N₄Si₃ [P31c], α-Si₃N₄-type, (112̄0)[0001] shear, other stresses relaxed by DFT (r2SCAN) (remark: the indices depend on the axes' setting, which may be turned 180° about c from the usual one) => relative change in shear-plane spacing at 1.4% shear strain -0.1 %, relative change in shear-plane spacing at 3.5% shear strain -0.2 %, relative change in shear-plane spacing at 7% shear strain -0.3 %, relative change in shear-plane spacing at 10.5% shear strain -0.4 %, relative change in shear-plane spacing at 14% shear strain -0.4 %, relative change in shear-plane spacing at 17.5% shear strain -0.3 %
bilayer of GaSe-type Ga2SeTe (Se-Ga-Ga-Te from the bottom) in AbbA BccB stacking, site letters run upward through the stack, cations lowercase and anions uppercase by rev-vdW-DF2 (remark: not checked against measurements; sensitive to the choice of valence shells) => interlayer separation measured between the facing planes of atoms 3.280 angstrom
diffusion of the pair of substitutional Mg and a vacancy on Cu sites along the Σ5 (310)[001] symmetric tilt grain boundary in θ-CuAl2 by RPBE (remark: not checked against measurements; the defect's lowest form includes an antisite, and might come apart; a path might leave an antisite behind; a lower path may exist) => energy barrier to migration along [001] 1.38 eV, energy barrier to migration along [13̄0] 2.23 eV, minimum migration barrier over directions, relative to the bulk value 0.44 eV, migration barrier in the easiest direction minus the bulk's, plus the segregation energy -0.03 eV
α-cristobalite SiO2(101) with 4.9 single silanols per nm², Ga atom (bonded to O and 2 C, and to O of the surface) of intact adsorbed GaMe2(OiPr), coverage 0.61 per nm² by r2SCAN on r2SCAN+rVV10 geometries => net Bader charge of the gallium atom in the ground state 1.46 e, atoms-in-molecules (AIM) charge on Ga with the core vacancy present and its charge counted 1.77 e, adsorbate's uptake of Bader electrons in response to core ionisation (overstates the charge transfer) 0.12
(CH₃)₃CNH₂* → (CH₃)₃CNH* + H* reaction on toluene-precovered (1.1 toluene/nm²) Mo(110), 1.75 nm² surface supercell by rev-vdW-DF2 => length of the breaking N-H bond in the transition state 1.34 angstrom, transition-state imaginary-mode wavenumber with immobile slab atoms, sign dropped 1304 cm-1, Q_ads^TS (Bader, net) -0.38 e, ZPE difference between transition state and initial state -0.20 eV
rutile O₂Sn, In_Sn-Hᵢ, charge +1, spin 1/2, about C1 symmetry, nucleus: Sn with 6 O at 2.05 to 2.08 Å, 4.8 Å from the atom with the most spin by hybrid DFT (HSE06) => spin density integrated over the atom's Voronoi cell 0.000 electrons
Si(100)-2×1 surface saturated with H–Si–Si–OH dimers, all oriented the same way within a row, Hf atom (in C16H41HfN4; bonded to 4 N, and to O of the surface) of reacted Hf(NEt2)4 (turned into C16H41HfN4 (with H from the slab, on O)), surface coverage 0.42 nm⁻² by r2SCAN ΔSCF on r2SCAN+rVV10 geometries (remark: not checked against measurements; the surface is metastable, as it has a lower form; other products may be lower; less sure for a transition metal in a compound) => core-level Hf 4f7/2 binding-energy shift (relative to Hf bonded to 4 N in gaseous Hf(NEt2)4) 0.12 eV, initial-state part of the Hf 4f7/2 shift (relative to Hf bonded to 4 N in gaseous Hf(NEt2)4) 1.10 eV, final-state (screening) part of the Hf 4f7/2 shift (relative to Hf bonded to 4 N in gaseous Hf(NEt2)4) -0.98 eV
O vacancy holding two H in amorphous In-Ga oxide (In:Ga = 1:5), 8 sampled electron trap sites, EF at the CBM by hybrid DFT (HSE06) (remark: a learned potential made the glass; not checked against measurements) => fraction of sites with thermodynamically stable charge state +2 75 %, fraction of sites with thermodynamically stable charge state 0 25 %
product complex for the gas-phase ligand-exchange reaction MoH₃Cl₂ + SiH₄ → MoH₄Cl + SiH₃Cl, total electron spin 1/2 by PW6B95-D3(BJ)//ωB97X-D3(BJ) (remark: not checked against measurements) => ΔH(298 K) relative to separated reactants -10.9 kJ/mol
bare Ti(0001) surface, ordered monolayer of the phosphonic acid C8H19O3P (R-PO(OH)2 → RPO3H* + ½ H2, R = octyl), areal density 3.37 nm⁻², 1-molecule supercell by BEEF-vdW on rev-vdW-DF2 geometries (remark: this kind of calculation missed its lab check; r2SCAN+rVV10's magnetism here may be an artefact; such changes were mostly too negative; a packing that reacted further is lower, so the layer may not last; without spin, though the layer may be magnetic) => Φ_coated − Φ_uncoated -1.79 eV
Cl/CoSi₂(111) (Si-Co-Si trilayer termination) at 3.6 Cl nm⁻², from the clean surface, surface unit cell of 1.10 nm² by RPBE//r2SCAN+rVV10 => electron work function 5.33 eV, modification-induced work function change, ΔΦ 0.28 eV
oxygen vacancy (V_O) in the vicinity of the GeO₂/Ge(001) interface, 5.1 Å into the amorphous GeO2 from interface 2, total charge 0, reaction: Ge-Ge + a free H atom → Ge• + H-Ge, or a bridge of H by LC-ωPBE (remark: one path at one site in one model; the start is hardly a minimum; not checked against measurements) => ΔE‡ (forward) 0.04 eV, reaction energy, ΔE -2.34 eV